YAu2Zn3 (space group P6/mmm), same cell size and shape as YNi2Zn3
functional: WC
calculated band gap: 0.00 eV

Sn2SeS3 (space group R-3m), -1.2% biaxial strain in the (0001) plane
functional: DD-r²SCANH
calculated band gap: 1.89 eV